Computed values

Calculations on NbTeI [P31m] with r²SCAN+rVV10 yield a volume of 29.3 Å³ per atom. Calculations on Zr3AsSe2 [P-6m2, #187] with r2SCAN (remark: the magnetic order is undecided) yield a largest atomic moment of 0.14 μB, a magnetisation of 0.07 T, a size of the spin polarisation at Fermi level of 66 % and a lead of parallel spins over the best other order of 0.0 meV per magnetic atom. Calculations on HgHf3Te6 [R3m, #160] with r²SCAN+rVV10 yield an energy of formation of -0.86 eV per atom. With ensemble Monte Carlo (on r²SCAN's valleys corrected by HSE06), we obtain for Cd5P2I4 [C222] (bands: hse06, direction: fastest, kelvin: 300, field: 100, length: 50) a mean velocity of electrons over their first 50 nm at 100 kV/cm of 2.02 10⁷ cm/s and an electron mobility along the field by Monte Carlo of 330 cm²/(V s). Calculations on Zr2Si3 [Pmmn, #59] with r2SCAN yield a phonon-limited resistivity at 300 K along the best direction of 16.45 μΩ cm, a ratio of the highest to the lowest resistivity by direction of 2.59, a phonon-limited resistivity at 77 K by Ziman's formula in r2SCAN of 1.93 μΩ cm, a rise of the phonon-limited resistivity with temperature at 300 K in r2SCAN of 0.404 % per K, a Drude lifetime of the electrons at 300 K in r2SCAN of 15.9 fs and a plasma energy in r2SCAN of 3.78 eV. With r²SCAN+rVV10, we obtain for LiGa2AlAs2Te2 [Pmc21, #26] a volume of 25.7 Å³ per atom. Calculations on As2Te [P-3m1] with r2SCAN yield a spin polarisation of the current, negative for the minority spin of 0.00 %, a lowest plasma frequency of any direction of 10.67 eV, a highest plasma frequency of any direction of 10.77 eV, a resistivity times mean free path of 6.6 10⁻¹⁶ Ω m², a resistivity times mean free path, along the best axis of 6.5 10⁻¹⁶ Ω m² and a resistivity times mean free path, along the worst axis of 6.7 10⁻¹⁶ Ω m². Calculations on GaS [Pnnm, #58] with r2SCAN yield a density of 3.71 g/cm³, an energy above competing phases of 66 meV/atom and a cohesive energy of 3.59 eV/atom. In the lab, GaS (P63/mmc) shows a density of 3.86 g/cm³ (298 K). With a learned potential, on a structure that the potential relaxed and DFT didn't, we obtain for CaSb6S4 [P-3m1, #164] a volume by a learned potential, on a structure that it relaxed and DFT didn't of 26.53 Å³ per atom, a formation energy by a learned potential, on a structure that it relaxed and DFT didn't of -0.498 eV per atom and an energy above rivals by a learned potential, on a structure that it relaxed and DFT didn't of 94 meV per atom. Calculations on Ba6PdTe3 [P-3m1, #164] with r²SCAN+rVV10 yield a net moment of 0.00 μB per atom. Calculations on SrZnOS [P63mc] with r2SCAN yield a volume of 19.2 Å³ per atom. Calculations on LiVN2 [I-42d] with r2SCAN yield a bulk modulus of 92 GPa.